Formula & Symmetry & System & Method & Distance between Pd and its nearest neighbor Al in the +1 charge state [Å] \\
\hline
cubic ordered Ga0.25Al0.75P & #215 & Pd_i defect, alloy with an ordered atomic arrangement & HSE & 2.51 \\